Compound, Symmetry, Case, Method, Remark, Result
tetragonal BaO2, -, -, r2SCAN+rVV10, -, calculated largest energy gap near the Fermi level 2.633 eV; calculated E_gap (HOMO-LUMO) 2.633 eV
In4Ga4S3Se5, "P3m1, no. 156", "neutral Ga vacancy defect (next to 1 In and 3 S), 48-atom simulation cell, with respect to the elemental phases", N12, doubtful: it includes the strain energy of another functional's geometry, formation energy 2.15 eV